DFT results

DD-PBE0 on HSE06 geometries run on h-boron nitride, B-B pair (B_{N}–B_{N}), at the measured lattice, charge +1, spin 1/2, about Cs symmetry finished: total net spin on boron atoms = 0.66 electrons, total net spin on nitrogen atoms = 0.34 electrons